First-principles data

Task: estimate the LC-ωPBE-D3(BJ)/SMD//B3LYP-D4 result for the aqueous cleavage of the Ge-Si bond of GeF3-SiH3 (a cluster model of SiGe) by water (3 further explicit waters, in pure water, associative path) (remark: this method missed its lab check).
Answer: ΔG(separated reactants → reactant complex) at 25 °C 15.9 kJ/mol, ΔG(INT) vs. separated reactants (adduct, 25 °C) 10.5 kJ/mol, free energy of the second transition state (Ge–Si bond breaking and 2 hydrogen transfers) with respect to the isolated reactants at 25 °C 187.4 kJ/mol and G(product complex) − G(separated reactants) at 25 °C -1.9 kJ/mol

Task: estimate the RPBE//rev-vdW-DF2 result for the surface reaction CO2(a) → CO(a) + O(a) on the Si termination of hexagonal MoSi2(10-11).
Answer: energy of the activated complex relative to the reactant in the gas phase 0.51 eV

Task: estimate the HSE06-D3(BJ)//r2SCAN+rVV10 result for the reaction [C2H3O2]* + Ru(EtCp)(NC4H4) → EtCp* + [C2H3O2]Ru(NC4H4) (Ru(EtCp)(NC4H4) = (ethylcyclopentadienyl)(pyrrolyl)ruthenium) at a full inhibitor layer of acetic acid (bound by AcOH + OH* → C2H3O2* + H2O; 3.4 per nm²) on amorphous SiO2 film surface with an areal OH density of 4.1/nm² (supercell area of 1.45 nm²) (remark: not checked against measurements; one patch of a glass that a learned potential made; the by-product is still bonded; the slab has a lower form).
Answer: energy of the byproduct-bound intermediate relative to the separated reactants 1.62 eV

Task: estimate the binary-encounter-Bethe (BEB) theory on Hartree-Fock orbitals with an ωB97M-V threshold result for gaseous TeMe(CF3) (name: methyl(trifluoromethyl)tellurium) (remark: not checked against measurements).
Answer: total electron-impact ionization cross section at 10 eV 0.354 Å², total electron-impact ionization cross section at 12 eV 0.934 Å², total electron-impact ionization cross section at 15 eV 2.03 Å², total electron-impact ionization cross section at 20 eV 3.88 Å², total electron-impact ionization cross section at 30 eV 7.25 Å² and total electron-impact ionization cross section at 50 eV 10.3 Å²

Task: estimate the DFT-PBEsol result for Ca5Hg3 (space group I4/mcm) (r2SCAN-relaxed structure).
Answer: G/A (ballistic) across (001) 0.336 ×10¹⁵ S/m², G/A (ballistic) across (100) 0.309 ×10¹⁵ S/m², G/A (ballistic) across (110) 0.322 ×10¹⁵ S/m², G/A (ballistic) across (101) 0.328 ×10¹⁵ S/m² and G/A (ballistic) across (111) 0.331 ×10¹⁵ S/m²

Q: What does r2SCAN+rVV10 give for a slab model of the orthorhombic Pca21 ZrO2 (011) surface (free-standing, 8 cation layers) (polarization along c, 1 OH⁻ adsorbed on the positive surface and 1 H⁺ on the negative surface per 38 Å² cell) (remark: not checked against measurements)?
A: The ⟨d_M–O⟩ for μ_2-O at the negative polar surface is 2.07 Å, the ⟨q_Bader⟩ of O bound to 2 cations at the P− face is -1.31 e, the ⟨d_M–O⟩ for μ_3-O at the negative polar surface is 2.13 Å, the ⟨q_Bader⟩ of O bound to 3 cations at the P− face is -1.32 e, the mean bond length ⟨d⟩ between OH and its 2 cation neighbours on the face with negative bound charge is 2.22 Å and the mean q_Bader of OH bound to 2 cations (P− surface) is -0.72 e.

Q: What does optB88-vdW//rev-vdW-DF2 give for MoO2(NH3)Br2* → MoO2(NH3)Br* + Br* on the Mo/N-terminated β-Mo2N(001) surface (remark: this method puts whole depositions too far uphill)?
A: The Δ_rE for separately adsorbed species is 0.01 eV.

Task: estimate the r2SCAN+rVV10//rev-vdW-DF2 result for the reaction CCH2CHCCCH2CHC* + O* → CCHCH2CCCHCHC* + OH* on the Ir(111) surface (remark: the same calculation in rev-vdW-DF2 missed its lab check).
Answer: activation barrier with respect to the separately adsorbed reactants 1.32 eV

Q: What does harmonic transition-state theory on r2SCAN+rVV10//rev-vdW-DF2 give for the reaction Al(N(CH3)2)(acac)* → Al(acac)* + N(CH3)2* on Al-terminated θ-CuAl2(001) (acac: acetylacetonate) (remark: the same calculation in rev-vdW-DF2 missed its lab check on barriers; the surface itself rearranges)?
A: The log10 of the backward rate constant in site⁻¹ s⁻¹ at 300 °C and unit coverages is 9.6.

Q: What does LAK on r2SCAN geometries give for a Ga atom (bonded to 4 O; 3.63 Å from the defect) at interstitial H (charge +1; as a hydroxyl; nearest metals In at 2.5 Å, In at 2.5 Å, Zn at 2.6 Å, In at 2.7 Å and In at 2.7 Å) in reduced-density amorphous InGaZnO4 (ρ = 4.75 g cm⁻³) (remark: such values missed their lab check; a learned potential made the glass)?
A: The ⁷¹Ga QCC (C_Q) is 21.3 MHz.

Task: estimate the r2SCAN+rVV10 on rescaled rev-vdW-DF2 geometries result for F substituting for one Si atom at a depth of 2.5 Å in Si-terminated tetragonal WSi2(112) (remark: the same calculation in rev-vdW-DF2 missed its lab check on pure metals; metastable, as the impurity lies over 1 eV lower away from the site).
Answer: reaction energy for substituting F for Si, consuming HF(g) and yielding ½ H2(g) and Si(s) 3.33 eV and energy of the impurity at this site relative to the same kind of site 4.4 Å deep (negative means more stable here) -0.15 eV

Task: estimate the DFT-PBEsol result for Ce-substituted Pca2₁ Hf0.5Zr0.5O2, 6.25% of cation sites ((111)-oriented film, ε = -3% (biaxial), one Hf15Zr15Ce2O64 special quasirandom structure, monodomain, x1 along the long cell axis, x3 along P referenced to fluorite) (remark: not checked against measurements).
Answer: second-order elastic constant C11 419 GPa, second-order elastic constant C22 402 GPa, second-order elastic constant C33 377 GPa, second-order elastic constant C23 143 GPa, second-order elastic constant C13 148 GPa and second-order elastic constant C12 185 GPa

Q: What does DFT-r2SCAN give for an In atom (bonded to 6 O; 3.96 Å from the defect) at an O vacancy holding one H (charge +1; as H on metal; the missing O was bonded to 1 In and 3 Zn; nearest metals Zn at 1.9 Å, In at 1.9 Å, Zn at 2.1 Å, Zn at 2.6 Å and Zn at 3.3 Å) in amorphous In-Zn oxide (In:Zn = 1:1) (remark: not checked against measurements; a learned potential made the glass; without the cell's charged background, about 0.2 eV higher per unit of positive charge; with the core hole its sign may differ)?
A: The initial-state In 1s core-level binding energy shift relative to the In average in the defect-free film is -0.46 eV and the initial-state In 1s core-level shift (CLS) from the same atom's binding energy in the pristine structure is -0.09 eV.

Q: What does harmonic transition-state theory on RPBE//rev-vdW-DF2 give for Hf(NH2)Cl* dissociation into HfCl* and NH2* on the Hf/N-terminated HfN(100) surface (remark: the program warned about an electronic state)?
A: The log10 of the forward rate coefficient in s⁻¹ at 200 °C is -3.9, the log10 of the forward rate coefficient in s⁻¹ at 300 °C is -1.0, the log10 of the forward rate coefficient in s⁻¹ at 400 °C is 1.1 and the log10 of the backward rate constant in site⁻¹ s⁻¹ at 300 °C and unit coverages is 11.5.

Task: estimate the HSE06 + one-dimensional multiphonon theory result for the vacancy–arsenic complex (VGa–AsN) in gallium mononitride (GaN) (μ_tot(q = -1) = 0 μB, μ_tot(q = -2) = 1 μB) (remark: the same atoms are lower as another defect; one charge is never the lowest (negative U); such values missed their lab check badly, and real capture can be far faster).
Answer: electron capture cross section by direct multiphonon emission at 300 K for the defect in charge state -1 7.6e-18 cm², electron capture cross section by direct multiphonon emission at 150 K for the defect in charge state -1 3.4e-18 cm², electron capture cross section by direct multiphonon emission at 450 K for the defect in charge state -1 9.9e-18 cm², electron capture coefficient C_n at 300 K by direct multiphonon capture, initial charge state -1 2e-10 cm³/s and E_a of the electron capture cross section around 300 K, defect initially in charge state -1 0.02 eV

Task: estimate the harmonic transition-state theory on RPBE//rev-vdW-DF2 result for the reaction MoF6* + H* → MoF5* + HF* on Si-terminated Mo3Si(110).
Answer: log10 of the forward rate constant in site⁻¹ s⁻¹ at 200 °C and unit coverages -5.3, log10 of the forward rate constant in site⁻¹ s⁻¹ at 300 °C and unit coverages -2.1, log10 of the forward rate constant in site⁻¹ s⁻¹ at 400 °C and unit coverages 0.2 and log10 of the backward rate constant in site⁻¹ s⁻¹ at 300 °C and unit coverages -0.1

Q: What does B2GP-PLYP-D3(BJ)//ωB97X-D3(BJ) give for the gas-phase dissociative ionization e⁻ + HfCp2(OH) → HfCp2 + OH⁺ + 2 e⁻ (remark: not checked against measurements; a ground state's spin is unsure)?
A: The thermochemical threshold at 0 K is 18.49 eV.

Q: What does DFT-PBEsol give for N at the coincidence interface of Ru(0001) with β-Si3N4(0001) (one solute atom per 1.58 nm², matched at 25:3 surface cells, rotated by 30°, Si3N4 strained by 2.6% and 2.6%) (remark: not checked against measurements; an idealized interface, with no sites tried inside the Si3N4)?
A: The segregation energy at the most stable site, relative to an interstitial site in bulk Ru (negative = favorable segregation) is -2.05 eV.

Task: estimate the DFT-r2SCAN result for a Zn atom (bonded to 4 O; 3.33 Å from the defect) at interstitial H (charge -1; as a hydroxyl; nearest metals Zn at 2.6 Å, In at 2.7 Å, In at 2.8 Å, Zn at 2.9 Å and Zn at 2.9 Å) in a-In-Zn-O (cation ratio In:Zn = 1:3) (remark: such values missed their lab check; a learned potential made the glass; it may ionize in a larger cell; metals trap two of the electrons, and in HSE06 such forms are almost never as stable as charge +1).
Answer: ⁶⁷Zn quadrupolar coupling constant C_Q 22.9 MHz and EFG asymmetry parameter η 0.61

Q: What does HSE06 on r2SCAN geometries give for an O atom (bonded to 1 In, 1 Ga and 1 Zn; 3.07 Å from the defect) at an O vacancy holding one H (charge -1; as H on metal; the missing O was bonded to 1 In and 2 Ga; nearest metals Ga at 1.5 Å, Ga at 1.7 Å, In at 2.7 Å, Zn at 3.1 Å and In at 3.5 Å) in amorphous In-Ga-Zn-O (In:Ga:Zn = 1:3:2) (remark: such values missed their lab check; a learned potential made the glass; metals trap two of the electrons, and in HSE06 such forms are almost never as stable as charge +1)?
A: The ¹⁷O quadrupole coupling C_Q (eQV_zz/h) is 5.43 MHz.

Task: estimate the transition-state theory on r2SCAN+rVV10 result for the reaction HfCl4 → HfCl3* + Cl* at a full inhibitor layer of CF3COOH (bound by CF3COOH → C2OF3* + O* + ½ H2; 3.4 per nm²), less one molecule per cell, on bare W(110) (1.48 nm² cell, gas at 10 Pa) (remark: not checked against measurements; an unconfirmed saddle; the product can fall back, so it assumes a further step that takes 1 s; with estimated vibrations).
Answer: log10 of the net turnover frequency in s⁻¹ at 150 °C, neglecting competing reactions 4.2, log10 of the net turnover frequency in s⁻¹ at 250 °C, neglecting competing reactions 4.1 and log10 of the net turnover frequency in s⁻¹ at 350 °C, neglecting competing reactions 2.8

Task: estimate the ωB97X-D3(BJ) result for the transition state of the gas-phase reaction MoO2Br2 + Si(OH)(OSiH3)3 → MoO(OSi(OSiH3)3)(OH)Br2 (singlet path; second reactant: a molecular model of a lone silanol; surface modeled: silica).
Answer: r_H–O (breaking bond) 1.27 Å, Mayer bond order (MBO) of the H–O bond being broken 0.35, length of the developing molybdenum–oxygen bond 2.11 Å, Mo–O Mayer bond order (forming bond) 0.54, length of the developing hydrogen–oxygen bond 1.17 Å and H–O Mayer bond order (forming bond) 0.53

Task: estimate the PBE0-D3(BJ) on r2SCAN+rVV10 geometries result for the reaction Si-O + H2 → Si-H + H-O of one molecule with one Si-O bond in organosilicate glass (SiCOH) with CH2 as a quarter of its bridges (modelled as Si32C16O48H32) (at one 1.63 Å bond picked for a low transition state, with the attacked Si bonded to 3 O and 1 C, and the leaving O to 2 Si at an angle of 127° to the bond) (remark: not checked against measurements; the glass is a bond-switching model).
Answer: pre-reactive complex energy relative to the separated reactants (free molecule and empty glass) -0.09 eV

Q: What does DFT-HSE06 give for the oxygen–chlorine complex (O_i–Cl_C) in 4H-carborundum (4H polytype, charge 0, spin 1/2, on the quasi-cubic site of C, about Cs symmetry, nucleus: C with 4 Si at 1.87 to 1.89 Å, 4.34 Å from the atom with the most spin, mean of 2 alike)?
A: The carbon-13 contact hyperfine coupling is 32.0 MHz, the b(¹³C) (where A∥ = a + 2b) is 1.07 MHz, the integrated spin magnetization in the atom's Voronoi volume is 0.014 electrons, the s-projected spin magnetization within the atom's PAW sphere is 0.004 electrons and the p-projected spin magnetization within the atom's PAW sphere is 0.006 electrons.

Q: What does PBE0-D3(BJ)//ωB97X-D3(BJ) give for CoCl⁻ formation by electron attachment to gas-phase CoCl2 with loss of a neutral chlorine atom (remark: not checked against measurements)?
A: The thermochemical threshold at 0 K is 2.79 eV.

Q: What does DFT-r2SCAN give for an In atom (bonded to 5 O at 2.09 to 2.21 Å) in amorphous In-Ga-Zn-O (In:Ga:Zn = 3:1:1) (non-defective cell, melt-quench realization 4) (remark: such values missed their lab check, which had only other elements; a learned potential made the glass)?
A: The ¹¹⁵In quadrupolar coupling constant C_Q is 231 MHz and the EFG asymmetry parameter η is 0.50.

Task: estimate the RPBE//r2SCAN+rVV10 result for the removal of one surface atom as H2O(g) on hydroxylated monoclinic HfO2(-111) with 2.3 terminal and 2.3 bridging OH per nm², after adsorption of 0.8 HF per nm² (cell area 1.31 nm²) (remark: not checked against measurements; an upper bound).
Answer: lowest removal energy found among the sites, with any ligands supplied by the surface 0.80 eV

Task: estimate the DD-PBE0 + transition-state theory with r2SCAN prefactors result for H_i in a-In-Ga-Zn-O (In:Ga:Zn = 2:1:3) (independent structural model 2 with 162 atoms) (remark: a learned potential made the glass; the activation energy is too high, to judge by measurements).
Answer: base-10 logarithm of the defect diffusivity in cm²/s at 100 °C in the +1 charge state -16.6, base-10 logarithm of the defect diffusivity in cm²/s at 200 °C in the +1 charge state -13.3, base-10 logarithm of the defect diffusivity in cm²/s at 300 °C in the +1 charge state -11.2 and base-10 logarithm of the defect diffusivity in cm²/s at 400 °C in the +1 charge state -9.7

Q: What does PBEsol + Landauer transport give for the Σ27 (115)[1-10] symmetric tilt grain boundary in L12 Al3Sc (remark: the same calculation in r2SCAN missed its lab check on pure metals' clean boundaries)?
A: The specific resistance is 1.22 fΩ m², the average electron reflection coefficient is 41.5 % and the areal Landauer conductance is 0.3393 ×10¹⁵ S/m².

Q: What does scalar-relativistic r2SCAN give for a free pair of neutral rubidium and yttrium atoms (lowest-energy state found, zero impact parameter, as a function of c.m. collision energy) (remark: not checked against measurements)?
A: The minimum internuclear distance at a collision energy of 1000 eV is 0.636 Å and the minimum internuclear distance at a collision energy of 3000 eV is 0.4551 Å.

Q: What does optB88-vdW//rev-vdW-DF2 give for the dissociation of adsorbed CH3CCH2 into adsorbed CH2CCH2 and H on Co(0001) (remark: the same calculation in rev-vdW-DF2 missed its lab check)?
A: The barrier height from the adsorbed reactant to the transition state is 0.61 eV.

Task: estimate the harmonic transition-state theory on rev-vdW-DF2 result for the surface step SiH3OC(CH3)(CHC(CH3)(O))* → SiH2OC(CH3)(CHC(CH3)(O))* + H* on the Rh(111) surface (remark: this method missed its lab check on barriers; the path may rise further; the barrier may be far too high, as the path may not begin at the reactant's lowest pose; it probably has a faster way to split; only an estimate, as no saddle converged; a reactant or product has no intact minimum; further bonds break past the saddle).
Answer: log10 of the reactive sticking coefficient at 300 °C 0.0